acac-covered Mo(110) (1.12 nm² cell, acac: acetylacetonate) was studied in rev-vdW-DF2, where its work function for an areal density of 0.9 adsorbates per nm² equals 4.23 eV, its average net Bader charge on each adsorbate at 0.9 nm^-2 equals -1.63 e, its work function for an areal density of 1.8 adsorbates per nm² equals 3.82 eV, its average net Bader charge on each adsorbate at 1.8 nm^-2 equals -1.65 e, its work function for an areal density of 2.7 adsorbates per nm² equals 3.72 eV and its average net Bader charge on each adsorbate at 2.7 nm^-2 equals -1.97 e.